First-principles data

alpha-quartz SiO2, C–H defect pair (C_Si–H_i), net spin moment: 1 μB for charge 0, 0 μB for charge -1, metastable defect configuration for charge -1 by r2SCAN + one-dimensional multiphonon theory with HSE06 coupling (remark: it has rearranged away from the named sites; one charge is never the lowest (negative U); such values missed their lab check badly, and real capture can be far faster) => direct multiphonon electron capture cross-section at 300 K, charge state 0 1.2e-14 cm²